Calculated properties

With GGA-PBEsol, we obtain for a neutral Ni vacancy defect (Vac$_{\mathrm{Ni}}$) (next to 8 Fe and 4 Mn) in monoclinic Ni$_{2}$Pd$_{2}$Fe$_{7}$Mn$_{5}$ in Pm, No. 6 (32-atom supercell, referenced to the pure elements) (remark: doubtful) a defect formation energy of 3.2 eV.
With r2SCAN+D3(BJ), we obtain for a neutral O vacancy (4-fold site) in Ba2YZrO6 in C2/m (30-atom cell, from the pure elements) (remark: doubtful: it includes the strain energy of another functional's geometry) a defect formation energy of -0.2 eV.
Calculations on a neutral S vacancy (next to 1 Sn and 2 Ti) in HfTiSnS6 in Cm (27-atom cell, from the pure elements) with r2SCAN+D3(BJ) yield a defect formation energy of 2.0 eV.
With LDA, we obtain for a neutral Pt-on-Co antisite defect (Pt$_{\mathrm{Co}}$) in tetragonal PtCo$_{2}$ in I4/mmm, No. 139 (supercell of 27 atoms, under platinum-rich conditions) (remark: doubtful: it includes the strain energy of another functional's geometry) a defect formation energy of -0.3 eV.
Calculations on a neutral Se vacancy (site 1 of 2) in NbWS3Se in P3m1 (48-atom cell, from the pure elements) with HSE (remark: doubtful: it includes the strain energy of another functional's geometry) yield a defect formation energy of 3.1 eV.
Calculations on a neutral V-on-Se antisite (site 2 of 3) in Mo3VS5Se3 in Pm (24-atom cell, from the pure elements) with r²SCAN (remark: doubtful: it includes the strain energy of another functional's geometry) yield a defect formation energy of 2.2 eV.
With LDA, we obtain for a neutral Cr-on-As antisite defect (Cr$_{\mathrm{As}}$) (next to 3 Cr and 6 Ti) in hexagonal CrTiAs in P$\bar{6}$2m, No. 189 (27-atom supercell, referenced to the pure elements) (remark: doubtful: it includes the strain energy of another functional's geometry) a defect formation energy of 3.4 eV.
With PET-OMat-S (machine-learned potential), we obtain for neutral interstitial I (I$_{\mathrm{i}}$) in tetragonal TlAgI$_{2}$ in I4/mcm, No. 140 (32-atom supercell, referenced to the pure elements) a defect formation energy of 1.1 eV.
Calculations on a neutral Ta vacancy defect (Vac$_{\mathrm{Ta}}$) (11-fold site) in tetragonal AlTa$_{5}$Si$_{2}$ in I4/mcm, No. 140 (32-atom supercell, referenced to the pure elements) with HSE (remark: doubtful: it includes the strain energy of another functional's geometry) yield a defect formation energy of 4.4 eV.
Calculations on a neutral Ge vacancy defect (Vac$_{\mathrm{Ge}}$) (site 2 of 5) in monoclinic NiPt$_{4}$Ti$_{5}$Ge$_{5}$ in Cm, No. 8 (45-atom supercell, referenced to the pure elements) with PET-OMat-S (machine-learned potential) yield a defect formation energy of 3.5 eV.
With GGA-PBEsol, we obtain for a neutral Os vacancy defect (Vac$_{\mathrm{Os}}$) (6-fold site) in cubic Os$_{7}$Sc$_{4}$Ge$_{6}$ in Im$\bar{3}$m, No. 229 (34-atom supercell, referenced to the pure elements) a defect formation energy of 2.0 eV.
With MACE-MPA-0 (machine-learned potential), we obtain for a neutral Ti-on-Al antisite defect (Ti$_{\mathrm{Al}}$) in hexagonal AlTi$_{2}$ in P6$_{3}$/mmc, No. 194 (supercell of 36 atoms, under aluminum-rich conditions) a defect formation energy of 1.9 eV.